At the r2SCAN+rVV10 level, Bi2 O5 Ru1 (No. 1) shows a volume of 13.9 Å³/atom.